C₁₇H₁₇BrClNO₃ (P1̄) was studied in r2SCAN+rVV10, where its conduction-band effective mass equals 2.00 mₑ. Within r2SCAN+U, Mo₂LaSrO₈ (I4̄) is found to have a conduction-band effective mass of 5.40 mₑ.